Calculated properties

r2SCAN+rVV10//rev-vdW-DF2 run on surface reaction MoO2I2_ads → MoOI2_ads + O_ads on Mo(321) with 16.2 × 10¹⁴ cm⁻² of preadsorbed B, simulation cell of 1.11 nm² in the surface plane (remark: the same calculation in rev-vdW-DF2 missed its lab check on clean surfaces' barriers; it may split as it lands; the saddle has no imaginary mode on a rigid slab; the surface itself rearranges; the search may have missed a lower arrangement of the layer) finished: forward activation barrier from the adsorbed reactant = 1.05 eV
HSE run on an As vacancy near the interface of HfO2 on In-terminated InAs(001), 1.9 Å into the InAs from interface 1, the upper cation-terminated (001) face of InAs against HfO2, at a site bonded to 4 In (remark: one site in one model) finished: net spin magnetic moment in charge state -3 = 0.00 μ_B, minimum In–In distance across the vacancy (q = -3) = 2.74 Å
rev-vdW-DF2 run on COOH on Ir(111) in the presence of preadsorbed acac (3.1 ligands/nm²), 1.61 nm² cell, acac: acetylacetonate (remark: an adsorbed state may be short-lived; the layer has a lower arrangement that the search missed; the search may have missed a lower arrangement of the layer) finished: Bader charge on the adsorbate (net) = -0.37 e, work-function difference between the surface with and without the adsorbate = -0.17 eV, wavenumber of the stiffest harmonic adsorbate mode = 3479 cm^-1
HISS run on As vacancy near the pseudomorphic Al0.25Ga0.75As/GaAs(001) interface, 3.5 Å into the GaAs from interface 1, at a site bonded to 4 Ga, Fermi level at the VBM of GaAs, against grey As (remark: one site in one model; the defect moves or rebonds away from this site; not converged with the cell's size; not checked against measurements) finished: E^f (q = -2) = 6.53 eV, E^f (q = -3) = 7.34 eV
r2SCAN + one-dimensional multiphonon theory with HSE06 coupling run on InGaZnO4 in P2/m, Si on Ga's site next to a vacancy of In, with its cations ordered, on the In site with 6 O neighbours at a mean 2.19 Å, net spin 1 μB at charge -1 and 0 μB at charge -2 (remark: such values missed their lab check badly, and real capture can be far faster) finished: direct MPE electron capture cross section at room temperature (initial charge -1) = 3.9e-21 cm²
HSE run on P on Si's site near the interface of SiO2 on Si(001) (model 3), z = 1.5 Å into a-SiO2 (z = 0 at interface 2), bonding neighbors: 4 O (remark: one site in one model; one charge is only metastable; includes a wider rearrangement of the stack; not converged with the cell's size; this method missed its lab check; includes rebonding) finished: mass-weighted displacement ΔQ between charge states +1 and -1 = 15.5 amu^½ Å
DD-RSH-CAM run on Si2CN4 in Aea2, Ag substituting for C finished: zero-phonon line (ZPL) for hole capture at q = -2 = 3.90 eV, reorganization energy for hole capture by the q = -2 defect = 0.99 eV, average vibrational quantum for hole capture by a center of charge -2 = 89 meV, classical barrier height E_b for nonradiative h⁺ capture at q = -2 = 2.13 eV, photoluminescence peak energy for radiative recombination of a valence-band hole with the defect in charge state -2 = 2.91 eV, luminescence band width at room temperature for capture of a hole by the defect with charge -2 = 0.72 eV
HSE run on wurtzite GaN, Mn substituting for Ga neighboring a Ga vacancy, charge +2, spin 5/2, about Cs symmetry, nucleus: N with 3 Ga at 1.93 Å, 3.89 Å from the atom with the most spin, mean of 2 alike (remark: a state with opposed spins is lower; the ground state is unsure) finished: nitrogen-14 hyperfine interaction tensor eigenvalue closest to zero = -0.92 MHz, nitrogen-14 hyperfine interaction tensor eigenvalue with the middle absolute value = -1.00 MHz, largest-magnitude principal value of the ¹⁴N hyperfine tensor = 22.6 MHz, core-polarization contribution to the ¹⁴N isotropic hyperfine coupling constant = -8.00 MHz
ωB97M-V//ωB97X-D3(BJ) run on gaseous Ti(MeCp)H3, name: trihydrido(methylcyclopentadienyl)titanium finished: ΔE_relax (cation, neutral geometry → rearranged cation geometry) = -1.84 eV, anion energy change on optimisation from the neutral molecule's geometry = -0.36 eV
optB88-vdW//rev-vdW-DF2 run on SiH4* + Br* → SiH3* + HBr* on the Si-terminated (10-11) surface of hexagonal MoSi2 (remark: not checked against measurements; the surface itself rearranges) finished: reaction energy at infinite separation of the adsorbed species = 0.74 eV
r2SCAN+rVV10 run on MFM capacitor at V = 0 (film: Pca21 ZrO2 (001), both electrodes: TiN (111) with Ti termination), 8 cation planes thick, rock-salt TiN strained to fit the film, abrupt single-domain model, polarization counted from cubic fluorite, with 1/2 O removed for each outermost cation at its top interface, polarized toward the top interface, planes counted from the interface that the polarization points away from (remark: not checked against measurements) finished: average cation charge from Bader analysis in cation layer 1 = 2.20 e, average cation charge from Bader analysis in cation layer 2 = 2.67 e, average cation charge from Bader analysis in cation layer 3 = 2.68 e, average cation charge from Bader analysis in cation layer 4 = 2.68 e, average cation charge from Bader analysis in cation layer 5 = 2.68 e, average cation charge from Bader analysis in cation layer 6 = 2.66 e
LAK on r2SCAN geometries run on amorphous In-Ga-Zn-O (In:Ga:Zn = 3:2:1), O atom (bonded to 2 In and 2 Ga; 2.51 Å from the defect) at an O vacancy (charge +2; the missing O was bonded to 1 In, 2 Ga and 1 Zn; nearest metals In at 2.3 Å, Zn at 2.4 Å, Ga at 2.6 Å, Ga at 2.7 Å and Ga at 3.1 Å) (remark: such values missed their lab check; a learned potential made the glass) finished: ¹⁷O QCC (C_Q) = -1.64 MHz
HSE run on Ga3AlP4 in P-43m, Ag in an interstitial position, ordered alloy finished: closest silver–phosphorus distance, charge state +1 = 2.47 Å, closest silver–phosphorus distance, charge state -1 = 2.32 Å
r²SCAN run on one additional Ag atom in an amorphous SiOₓ network with x = 1.5, q = +1, mean over supercells (remark: the glass is a bond-switching model) finished: net spin moment at the migration saddle point = 0.0 μ_B, Ag nearest-neighbor distance at the top of the migration barrier = 2.29 Å, E_strain(TS) of the amorphous host, migration = 0.33 eV
TASK on r2SCAN geometries run on S-doped GaP (F-43m, 6.25% of P sites substituted, 1.5×10²¹ cm⁻³), periodic charge-neutral doping, pristine r2SCAN lattice constants, SOC not included (remark: not checked against measurements) finished: zone-folding-corrected Fermi velocity ratio v_F(doped)/v_F(undoped band) = 0.98, fraction of spectral weight remaining in the unfolded band at the Fermi surface (FS) = 88 %, sulfur admixture in the band at the Fermi energy = 4.9 %, wavefunction weight of the undoped band on the replaced atom at k_F = 2.5 %
r²SCAN run on excess helium atom in a-Ru50Ta50, in one cell, at the highest saddle of the easiest endless path, with nearby atoms Ta 1.81, Ta 2.08, Ru 2.27 Å away (remark: a learned potential made the glass; no mode is imaginary here, as the unstable one also moves the host) finished: lowest of the three He vibrational frequencies with host atoms fixed = 349 cm^-1, vibrational wavenumber of He in the frozen host (intermediate of three modes) = 502 cm^-1, He vibrational frequency (frozen host, highest of three modes) = 817 cm^-1
r²SCAN run on amorphous indium-gallium oxide (2:1 In:Ga), Ga atom (neighbours O at 1.83, 1.87, 1.88 and 1.88 Å; nearest metal In at 3.07 Å; 2.28 Å from the defect) at an O vacancy (charge +2; the missing O was bonded to 2 In and 2 Ga; nearest metals Ga at 2.3 Å, Ga at 2.3 Å, In at 2.4 Å, In at 2.4 Å and In at 3.6 Å) (remark: not checked against measurements; a learned potential made the glass; without the cell's charged background, about 0.2 eV higher per unit of positive charge; with the core hole its sign may differ) finished: Ga 1s XPS binding energy shift (initial-state approximation) referenced to the mean of all Ga sites in the defect-free film = 0.56 eV, Ga 1s binding energy shift without final-state effects, relative to the same atom in the absence of the defect = 0.48 eV
PBEsol on r2SCAN geometries run on W atom inserted into amorphous Si3N4, for q = 0, averaged over cells with only the lowest-energy site of each counted (remark: not checked against measurements; a learned potential made the glass; the guest binds to a flaw of the glass in some cells; the glass settled further in some cells) finished: solution energy with bulk tungsten as the reference state = 3.08 eV, insertion energy relative to an isolated W atom = -6.07 eV
r2SCAN+rVV10 run on clean Ge(100)-p(2×2) with buckled dimers, reaction H2O → OH* + H* (dissociative adsorption), 1.28 nm² slab cell (remark: this method missed its lab check on barriers) finished: activation energy with respect to the adsorbed reactant = 0.76 eV, apparent activation energy (TS relative to the separated reactants) = 0.11 eV, activation energy for the back reaction = 1.19 eV
RPBE on r2SCAN geometries run on Ru2Al3 in I4/mmm, Sn diffusing by the vacancy mechanism, replacing aluminum, with an aluminum-site vacancy as its partner (remark: the same calculation in r2SCAN missed its lab check; an upper bound) finished: Q at fixed vacancy concentration = 1.04 eV
PBEsol on HSE06 geometries run on 4H-SiC, C-on-Si antisite neighboring P substituting for Si, 4H polytype, charge 0, spin 1/2, on the quasi-cubic site of Si and the quasi-cubic site of Si, about C1 symmetry, nucleus: P with 4 C at 1.71 to 1.84 Å, part of the defect, 3.53 Å from the atom with the most spin (remark: this charge is never the stable one) finished: spin-up minus spin-down electron count in the atom's Voronoi cell = 0.006 electrons
r2SCAN + Kubo-Greenwood on PBEsol geometries run on RuAl in Pm-3m, randomly placed Ti atoms on Al sites, 6.1 per 100 lattice sites, or 12% of the Al sites, atoms at rest, averaged over directions finished: electrical resistivity in the T → 0 limit = 18.7 μΩ·cm, residual resistivity per unit defect concentration = 3.0 μΩ cm per % of sites
RPBE ΔSCF on r2SCAN+rVV10 geometries run on Pt(111) with a quarter monolayer of O adsorbed at fcc hollows in a (2×2) pattern, C atom (in C5H5Ru; bonded to H, 2 C and Ru; one of 5 alike) of the adsorbed product of the step RuCp2 → Ru(C5H5)* + C5H5*, surface coverage 0.94 nm⁻² (remark: not checked against measurements; the program warned about the relaxation's electronic state; the product may have lower forms) finished: work-function-corrected C 1s BE shift (adsorbate-free surface Φ added) relative to C bonded to H, 2 C and Ru in gas-phase Ru(C5H5)2 = 0.10 eV
HSE run on α-Al2O3 in R-3c, Ga on Al's site next to interstitial O, charge -1, spin 1/2, about C1 symmetry, nucleus: Al with 7 O at 1.86 to 2.15 Å, 1.98 Å from the atom with the most spin, mean of 2 alike (remark: this charge is never the stable one; the isotropic part lacks core polarization) finished: smallest-magnitude principal value of the ²⁷Al hyperfine tensor = -29.8 MHz, intermediate-magnitude principal value of the ²⁷Al hyperfine tensor = -31.6 MHz, largest-magnitude principal value of the ²⁷Al hyperfine tensor = -32.8 MHz
RPBE on rescaled r2SCAN geometries run on Ti5Si3 in P6_3/mcm, H in an interstitial position, energetically preferred site, H with 6 neighboring Ti, referenced to H2 gas (remark: not checked against measurements) finished: dissolution energy neglecting zero-point vibrations = -0.38 eV, zero-point-corrected dissolution energy (zero-point term from r²SCAN) = -0.38 eV
r2SCAN on r2SCAN+rVV10 geometries run on bare β-Si3N4(0001), surface Si atom (bonded to 3 N, and to C of the adsorbate; 0.2 Å below the adsorbate-free surface's top heavy atom) beside intact adsorbed GaEt3, coverage 0.67 per nm² (remark: the surface is metastable, as it has a lower form; partly dissociated, with a bond stretched by over 18%; at best metastable, as a reacted form is lower) finished: ground-state Bader charge of Si = 2.99 e, Si Bader charge (core-hole state, incl. hole charge) = 2.68 e
r²SCAN run on Pca2₁ Hf0.5Zr0.5O2 with Zn on 6.25% and W on 6.25% of the cation sites, 0 GPa, one Hf14Zr14Zn2W2O64 quasirandom supercell, spatially uniform +P to −P switching, tetragonal pathway (remark: the same calculation in r2SCAN+rVV10 missed its lab check; real films switch at far lower fields) finished: forward-switching intrinsic E_c, from the steepest gradient of the energy–polarization path = 9.3 MV/cm, ideal coercive field from the steepest point of the switching energy profile, backward = 12.1 MV/cm
r²SCAN run on amorphous indium-gallium oxide (1:5 In:Ga), Ga atom (bonded to 5 O at 1.87 to 1.96 Å), sample 3, generated by quenching, no defect introduced (remark: such values missed their lab check; a learned potential made the glass) finished: ⁷¹Ga quadrupole coupling constant (C_Q) = -17.1 MHz, electric-field-gradient (EFG) asymmetry η = 0.80
ωB97X-D3(BJ) run on pre-reaction complex of the gas-phase insertion ScBr3 + SiF2 → Sc(SiBrF2)Br2, calculated as a singlet finished: Sc–Br distance (bond broken in the reaction) = 2.54 Å, Sc–Br Mayer BO (bond cleaved in the reaction) = 0.70, Sc-Si internuclear distance for the bond formed in going from reactants to products = 3.25 Å, bond order (Mayer) of the Sc–Si bond formed on going from reactants to products = 0.04, Si-Br internuclear distance for the bond formed in going from reactants to products = 2.65 Å, bond order (Mayer) of the Si–Br bond formed on going from reactants to products = 0.51
r2SCAN+rVV10 run on hydrogen-passivated Si(100)-2×1 surface with one H bonded to each dimer Si atom, reaction Si-H* + MgCp2 → Si-C5H5* + MgH(C5H5) (ligand's swap with surface hydrogen), periodic cell with a 1.18 nm² cross section finished: change in outward dipole moment per cell from the initial surface to the transition state = 0.34 e Å, q_Hirshfeld(reacting Si) at the TS = 0.12 e, q_Hirshfeld(reacting H) at the TS = -0.18 e, q_Hirshfeld(reacting Mg) at the TS = 0.43 e, q_Hirshfeld(reacting C) at the TS = -0.10 e, μ_after − μ_before for the surface in this step (per cell, outward component, without any gaseous product) = 0.05 e Å
LAK on r2SCAN geometries run on amorphous indium-zinc oxide (1:2 In:Zn), In atom (neighbours O at 2.10, 2.16, 2.19, 2.20 and 2.23 Å; nearest metal Zn at 2.95 Å; 2.63 Å from the defect) at an O vacancy with one H 3.9 Å away (charge 0; as H on metal; the missing O was bonded to 1 In and 3 Zn; the metals nearest to the vacant site are In at 1.9 Å, Zn at 1.9 Å, In at 2.4 Å, In at 2.6 Å and Zn at 3.2 Å) (remark: not checked against measurements; a learned potential made the glass; it may ionize in a larger cell; the isotropic part lacks core polarization; this form is never the stable one in HSE06) finished: isotropic part of the ¹¹⁵In hyperfine tensor = 17.6 MHz, principal hyperfine parameter A_ii of ¹¹⁵In (smallest in magnitude) = 14.5 MHz, ¹¹⁵In A-tensor principal value (middle by absolute value) = 15.3 MHz, ¹¹⁵In hyperfine coupling tensor principal component (largest in magnitude) = 22.8 MHz
HSE06 on r2SCAN geometries run on amorphous indium-gallium oxide (3:1 In:Ga), In atom (bonded to 4 O; to 5 O without the defect; 4.00 Å from the defect) at interstitial H (charge -1; as a hydroxyl; nearest metals In at 2.6 Å, In at 2.6 Å, In at 2.9 Å, In at 3.2 Å and In at 3.5 Å) (remark: such values missed their lab check, which had only other elements; a learned potential made the glass; metals trap two of the electrons, and in HSE06 such forms are almost never as stable as charge +1; the sign means little, as η is near 1) finished: ¹¹⁵In C_Q = 299 MHz